Computed values

PBEsol on HSE06 geometries predicts that the tin–vacancy pair in diamond cubic Si (space group Fd-3m, #227) (charge +1, spin 1/2, about C2h symmetry, nucleus: Si with 4 Si at 2.36 to 2.39 Å, 3.92 Å from the atom with the most spin, mean of 2 alike) (remark: sensitive to the k-mesh) has an integrated spin magnetization in the atom's Voronoi volume of 0.012 electrons.
HSE06 hybrid DFT gives N on C's site next to O on C's site in 4H-SiC (space group P63mc) (4H polytype, charge 0, spin 1/2, on the hexagonal site of C and the quasi-cubic site of C, about Cs symmetry, nucleus: Si with 3 C at 1.86 to 2.00 Å and 1 Si at 2.47 Å, 2.47 Å from the atom with the most spin) (remark: this charge is never the stable one) an integrated spin magnetization in the atom's Voronoi volume of 0.016 electrons, a net s-electron spin within the atom's projector augmented-wave sphere of 0.003 electrons, an integrated p spin density inside the atomic PAW sphere of 0.004 electrons and a d-projected spin magnetization within the atom's PAW sphere of 0.002 electrons.
r2SCAN on HSE06 geometries predicts that an osmium atom occupying a gallium lattice site in Ga1 In1 O4 Zn1 (space group P2/m, #10) (Ga and Zn ordered in rows, charge +3, spin 1, about Cs symmetry, nucleus: Os with 5 O at 1.76 to 2.06 Å, part of the defect and with the most spin) has an integrated spin magnetization in the atom's Voronoi volume of 1.159 electrons.
r2SCAN on HSE06 geometries predicts that La on Hf's site in HfZrO4 (space group Pc) (polar orthorhombic phase, Hf and Zr in alternate (001) planes, charge 0, spin 1/2, about C1 symmetry, nucleus: La with 8 O at 2.22 to 3.03 Å, part of the defect, 4.7 Å from the atom with the most spin) (remark: a lower, rearranged state exists; the defect's images may have set the spin's place) has an integrated spin magnetization in the atom's Voronoi volume of 0.011 electrons.
PBEsol on HSE06 geometries predicts that a vacancy on the silicon sublattice paired with hydrogen in an interstitial position in zinc-blende Si₀.₅Ge₀.₅ (an ordered alloy, charge 0, spin 1/2, about Cs symmetry, nucleus: Ge with 3 Si at 2.39 to 2.40 Å, with the most spin) has an integrated spin magnetization in the atom's Voronoi volume of 0.293 electrons.
r2SCAN on HSE06 geometries gives a vacancy on the indium sublattice in cubic InP (space group F-43m, #216) (charge 0, spin 1/2, about Cs symmetry, nucleus: P with 4 In at 2.54 to 2.60 Å, 2.6 Å from the atom with the most spin, mean of 2 alike) (remark: a lower, rearranged state exists; the state is in doubt) an integrated spin magnetization in the atom's Voronoi volume of 0.064 electrons.
DD-PBE0 on HSE06 geometries gives a gallium–phosphorus divacancy in zinc-blende GaP (space group F-43m, #216) (charge -1, spin 1/2, about Cs symmetry, nucleus: Ga with 4 P at 2.36 to 2.38 Å, 3.75 Å from the atom with the most spin, mean of 2 alike) (remark: this charge is never the stable one) an integrated spin magnetization in the atom's Voronoi volume of 0.011 electrons.
PBEsol on HSE06 geometries predicts that an oxygen–silicon divacancy in quartz (SiO₂) (space group P3₂21, #154) (charge -1, spin 1/2, about C1 symmetry, nucleus: Si with 4 O at 1.60 to 1.65 Å, 3.74 Å from the atom with the most spin) has an integrated spin magnetization in the atom's Voronoi volume of 0.012 electrons.
DD-PBE0 on HSE06 geometries gives hydrogen in an interstitial position in ferroelectric orthorhombic HfO₂ (charge 0, spin 1/2, about C1 symmetry, nucleus: Hf with 7 O at 2.04 to 2.32 Å and 1 H at 2.30 Å, 2.3 Å from the atom with the most spin) (remark: this charge is never the stable one; the electron may be partly the host's own) an integrated spin magnetization in the atom's Voronoi volume of 0.080 electrons.
DD-PBE0 on HSE06 geometries predicts that B on Si's site next to a vacancy of N in β-Si3N4 (space group P63/m) (charge +1, spin 1/2, on the N site with 3 Si at a mean 1.73 Å, about Cs symmetry, nucleus: Si with 3 N at 1.69 to 1.70 Å, with the most spin, mean of 2 alike) (remark: this charge is never the stable one) has an integrated spin magnetization in the atom's Voronoi volume of 0.306 electrons.
DD-PBE0 on HSE06 geometries predicts that an oxygen atom occupying a nitrogen lattice site paired with a vacancy on the aluminum sublattice in wurtzite AlN (charge 0, spin 1, about Cs symmetry, nucleus: Al with 4 N at 1.87 to 1.89 Å, 1.87 Å from the atom with the most spin, mean of 2 alike, the lower in isotropic coupling's size of 2 such) has an integrated spin magnetization in the atom's Voronoi volume of -0.001 electrons.
PBEsol on HSE06 geometries gives a copper atom occupying a silicon lattice site in sinoite (Si₂N₂O) (charge +1, spin 2, about C1 symmetry, nucleus: Cu with 1 O at 1.78 Å and 3 N at 1.85 to 1.97 Å, part of the defect and with the most spin) an integrated spin magnetization in the atom's Voronoi volume of 0.888 electrons.
r2SCAN on HSE06 geometries gives a vacancy on the hafnium sublattice in Hf1 O4 Si1 (space group I4₁/amd, #141) (charge -3, spin 1/2, about Cs symmetry, nucleus: Hf with 8 O at 2.11 to 2.26 Å, 4.56 Å from the atom with the most spin) (remark: this charge is never the stable one) an integrated spin magnetization in the atom's Voronoi volume of -0.001 electrons.